r²SCAN predicts that LiSc3Zn4 (Im-3m) has a bulk modulus B of 72 GPa.

HSE predicts that Heusler SnNi2Mg has an enthalpy of formation of -0.33 eV/atom.

Experimentally, Co4LaB (P6/mmm) has a saturation moment per atom of 0.533 μB (CeCo4B type). r²SCAN gives Co4LaB (P6/mmm, #191) a total magnetic moment per atom of 0.71 μB/atom.

GGA-PBEsol predicts that Ta13W6Tl (P4/nmm) has an enthalpy of formation of -0.02 eV/atom.